Simulation summary

formula	space group	functional	electronic DOS in a window of about ±0.2 eV centered on the Fermi energy [states/eV per atom]	Voigt–Reuss–Hill shear modulus [GPa]	isotropic Young's modulus in the Voigt–Reuss–Hill (VRH) scheme [GPa]	elastic stiffness coefficient c11 [GPa]	elastic stiffness coefficient c12 [GPa]	elastic stiffness coefficient c13 [GPa]
Ti₄WRu₃	I4/mmm	PBEsol	0.744	91.50	241.6	346.3	185.5	140.9